Calculated properties

Experiment gives Mn3Si (D0_3, Fm-3m) an ordered moment of 1.72 μB (for Mn, 4.2 K, C site).
Task: estimate the r²SCAN result for cubic Mn3Si [Pm-3n, #223].
Answer: density of states within about 0.2 eV of the Fermi level 0.764 states/eV per atom, spin polarisation near the Fermi level 47.67 % and largest spin moment on one atom 1.775 μB

Task: estimate the PBEsol result for rhombohedral GaZr2B [R-3m, #166].
Answer: density of states within about 0.2 eV of the Fermi level 0.464 states/eV per atom and mean Fermi velocity 4.591 10⁵ m/s

Task: estimate the rVV10 result for monoclinic CdAsI [P2_1/m, #11] (+3% isotropic strain within the (001) plane).
Answer: density of states within about 0.2 eV of the Fermi level 0.224 states/eV per atom, energy relative to the unstrained cell 6.980 meV/atom and mean in-plane stress, positive in tension 1.042 GPa

Task: estimate the r²SCAN result for trigonal BiIn2Au2 [P-3m1, #164] (fixed Au2In2Sb cell) (remark: doubtful: the k-mesh, or the interpolation on it, may be too coarse).
Answer: density of states within about 0.2 eV of the Fermi level 0.362 states/eV per atom

Task: estimate the PBEsol result for trigonal CrTaSi3C5 [P3m1, #156].
Answer: density of states within about 0.2 eV of the Fermi level 0.295 states/eV per atom, spin polarisation near the Fermi level 53.06 % and largest spin moment on one atom 1.493 μB

Task: estimate the PBEsol result for CrNi3 [P63/mmc] (remark: not the ground state).
Answer: density of states within about 0.2 eV of the Fermi level 1.267 states/eV per atom, spin polarisation near the Fermi level 69.60 % and largest spin moment on one atom 1.690 μB

Task: estimate the PBEsol result for tetragonal In4CuPd3La2 [P-4m2, #115].
Answer: density of states within about 0.2 eV of the Fermi level 0.672 states/eV per atom

Q: What does HSEsol give for NbSn2Se2S4 [C2/m] (-1.5% biaxial strain in the (001) plane)?
A: The density of states within about 0.2 eV of the Fermi level is 0.158 states/eV per atom.

Task: estimate the SCAN+rVV10 result for trigonal Al4CuNi [P3m1, #156] (-2% isotropic strain within the (10-10) plane).
Answer: density of states within about 0.2 eV of the Fermi level 0.308 states/eV per atom

Q: What does r²SCAN give for tetragonal Al4CoRu3 [I4/mmm, #139] (+1.5% equibiaxial strain in (110), other strain components zero)?
A: The density of states within about 0.2 eV of the Fermi level is 0.628 states/eV per atom, the energy relative to the unstrained cell is 8.427 meV/atom and the mean in-plane stress, positive in tension is 6.984 GPa.

Task: estimate the revTPSS result for MnP-type PdSi [Pnma, #62].
Answer: density of states within about 0.2 eV of the Fermi level 0.248 states/eV per atom

Q: What does WC give for B2 ZrCu (ε_[111] = +4.5%, uniaxial)?
A: The density of states within about 0.2 eV of the Fermi level is 1.380 states/eV per atom, the mean Fermi velocity is 2.972 10⁵ m/s, the energy relative to the unstrained cell is 13.02 meV/atom and the uniaxial stress, positive in tension is 5.095 GPa.

Q: What does r²SCAN give for monoclinic Al5Ag3 [Cm, #8]?
A: The density of states within about 0.2 eV of the Fermi level is 0.239 states/eV per atom.

Q: What does LDA give for Rh7Ag [Fm-3m]?
A: The density of states within about 0.2 eV of the Fermi level is 1.604 states/eV per atom.

Q: What does PBEsol give for tetragonal Ir4LaCaAs4 [P4/mmm, #123] (+4.5% isotropic strain within the (001) plane) (remark: doubtful)?
A: The density of states within about 0.2 eV of the Fermi level is 0.761 states/eV per atom.

Task: estimate the r²SCAN result for In5NAs4 [I4/mmm].
Answer: density of states within about 0.2 eV of the Fermi level 0.427 states/eV per atom